First-principles data

bare W(110), reaction [C2H6N]* + Hf(NEtMe)4 → NEtMe* + [C2H6N]Hf(NEtMe)3 (Hf(NEtMe)4 = tetrakis(ethylmethylamido)hafnium) at a full inhibitor layer of bis(dimethylamino)dimethylsilane (bound by SiMe2(NMe2)2 → SiC4H12N* + C2H6N*; 1.3 per nm²), 1.48 nm² cell by optB88-vdW//r2SCAN+rVV10 (remark: not checked against measurements; from a constrained structure, not a true saddle) → TS energy relative to separated reactants 2.52 eV, activation energy from the adsorbed state 3.59 eV
unsupported 2-cation-layer HfO2 (001) slab cleaved from the antipolar Pbca phase, indexed on a 10.0 × 5.2 × 5.0 Å cell, bare by HSE06 on r2SCAN+rVV10 geometries (remark: not checked against measurements; the film left that phase as it relaxed, and what it became depends on the search; the k-mesh can miss a band edge) → ionization energy averaged over both surfaces 8.33 eV, E_vac − E_CBM averaged over both faces 2.40 eV, calculated energy gap (counting any surface states) 5.92 eV
clean monoclinic ZrO2(-111), ordered monolayer of the sulfonic acid C18H38O3S (R-SO3H → RSO3* + H*, R = octadecyl, H* on a surface anion), 4.51 molecules per nm², 2 per cell by rev-vdW-DF2 (remark: this kind of calculation missed its lab check; such changes were mostly too negative) → WF shift vs. uncoated substrate (flat-band vacuum-level step) -0.40 eV
beta-silicon nitride in P6_3/m, no. 176, Au at an interstitial site (Au_i), charge -2, spin 1/2, about Cs symmetry, nucleus: Si with 4 N at 1.68 to 1.74 Å, 5.54 Å from the atom with the most spin by r2SCAN on HSE06 geometries (remark: this charge is never the stable one; the isotropic part lacks core polarization) → Fermi-contact hyperfine coupling a for silicon-29 -22.1 MHz, b(²⁹Si) (A∥ = a + 2b) -1.12 MHz
amorphous SiO2 with 4.1 Si-CH3 per nm², C atom (in a molecule with no bond to the surface; bonded to 2 H, O and C; one of 4 alike) of intact adsorbed Si(OEt)4, coverage 0.69 per nm² by r2SCAN on r2SCAN+rVV10 geometries (remark: one small patch, and a learned potential made the glass) → C Bader charge (ground state) 0.52 e, net Bader charge of the core-ionized carbon atom, core-hole charge included -0.57 e, screening electrons gained by the adsorbate with the core hole (Bader count, which overstates charge transfer) 0.04, difference between the highest and lowest initial-state C 1s shifts of like atoms 0.25 eV
CO2 adsorbed on Si-terminated ZrSi2(021) (axes c < a < b) by detailed balance with unit sticking on optB88-vdW//rev-vdW-DF2 (remark: the same calculation in rev-vdW-DF2 missed its lab check on binding energies) → log10 of the rate constant for desorption in s⁻¹ at 200 °C 8.2, log10 of the rate constant for desorption in s⁻¹ at 300 °C 9.7, log10 of the rate constant for desorption in s⁻¹ at 400 °C 10.7
ZB indium phosphide, Ir-on-In substitution (IrIn) by r2SCAN+rVV10 → net atomic charge of Ir from Bader analysis, defect charge state +2 -0.12 e, net atomic charge of Ir from Bader analysis, defect charge state +1 -0.13 e, net atomic charge of Ir from Bader analysis, defect charge state 0 -0.18 e, net atomic charge of Ir from Bader analysis, defect charge state -1 -0.25 e
aqueous cleavage of the P-O bond of [PH(O)(OH)-OPH(O)2]⁻ by water, 3 further explicit waters, in pure water, direct path with no adduct by ωB97M-V/SMD//B3LYP-D4 (remark: this method missed its lab check) → relative Gibbs energy of the pre-reactive complex (25 °C, separated reactants as zero) -3.2 kJ/mol, Gibbs energy of the transition state relative to the separated reactants (P-O forms, P-O breaks and H transfer, 25 °C) 90.1 kJ/mol, ΔG of the product complex vs. separated reactants (25 °C) -25.5 kJ/mol